r2SCAN meta-GGA gives SnAlNb4C2 in P-6m2, hexagonal an average Bader volume per Nb atom of 14.3 Å³, an average Bader volume per Al atom of 18.6 Å³, an average Bader volume per Sn atom of 23.2 Å³ and an average Bader volume per C atom of 11.3 Å³.
r2SCAN+rVV10 predicts that Co3PtTe8 in C2/m has an unscreened free-carrier plasma energy ħω_p of 4.03 eV, a smallest eigenvalue of the unscreened plasma frequency tensor of 2.96 eV, a lowest plasmon excitation energy of 18.81 eV, a fraction of incident sunlight absorbed by an opaque specimen of 45 %, a luminous transmittance of a 10 nm thick film of 23 % and a spectral extent of optical hyperbolicity of 0.00 eV.
r2SCAN meta-GGA gives Cu2Rh5Cr in I4/mmm, tetragonal a density of states at the Fermi level of 0.86 per eV per atom.
r2SCAN shifted to the HSE06 gap predicts that HgYRbO3 in P2_1/m, monoclinic has an E_onset (direct absorption, α = 1/μm) of 3.99 eV, a calculated onset energy in excess of the band gap Eg of 0.28 eV, an E_onset (direct absorption, α = 10/μm) of 4.38 eV, an optical absorption coefficient for vertical transitions at a wavelength of 589 nm of 0.00 per μm and a theoretical maximum power conversion efficiency of a 0.5 μm thick solar cell from direct absorption of 0.1 %.
r2SCAN meta-GGA gives Al4Au3Ca2Ge2 in Cmmm, orthorhombic an E_form of -0.63 eV per atom.
r2SCAN+U gives V3Fe2P6O24Te in P1, triclinic an average Bader volume per Fe atom of 11.2 Å³, an average Bader volume per V atom of 7.5 Å³, an average Bader volume per P atom of 2.8 Å³, an average Bader volume per O atom of 15.1 Å³ and an average Bader volume per Te atom of 14.6 Å³.
r2SCAN meta-GGA predicts that EuH2 in Pnma, orthorhombic has a conduction-band density-of-states effective mass of 1.4 m₀, a conduction-band effective DOS at room temperature of 4.4e+19 cm⁻³, a spacing of the two lowest conduction bands in the spin channel of the CBM of 0.00 eV, an exchange splitting between the conduction band minima of the two spin channels of 0.48 eV, a valence-band hole effective mass of 29 m₀ and a valence band DOS mass of 30 m₀.
r2SCAN+U predicts that NaNi2Mo2O10H3 in C2/m has an electron occupation of the 1s subshell per hydrogen atom of 0.3 and a centroid of the occupied H 1s PDOS (E_VBM = 0) of -6.70 eV.
r2SCAN meta-GGA predicts that GaZn2Pd4Zr in P4/mmm, tetragonal has a perceptual lightness L* of 72, an a* value of -3, a yellowness (b*) of -4 and a CIELAB chroma of 5.
r2SCAN+rVV10 gives K5H4Br in R-3m, rhombohedral an E_hull of 19 meV per atom, a cohesive energy of the solid of 2.17 eV per atom and a density ρ of 1.86 g/cm³.
r2SCAN meta-GGA predicts that IrF4 in P212121 has a dE_g/dP of 6.1 meV/GPa, a calculated hydrostatic deformation potential of the gap (dE_g/dlnV) of -0.27 eV, a calculated logarithmic volume derivative of the minimum direct bandgap of -0.27 eV, a relative change in magnetic moment per unit volumetric strain, (dM/M)/(dV/V) of 0.03 and a bulk modulus B of 44.5 GPa.
r2SCAN meta-GGA predicts that UMgPb2O6 in P2_1/c, monoclinic has an average Bader volume per Pb atom of 20.4 Å³, an average Bader volume per Mg atom of 4.8 Å³, an average Bader volume per U atom of 13.7 Å³ and an average Bader volume per O atom of 13.7 Å³.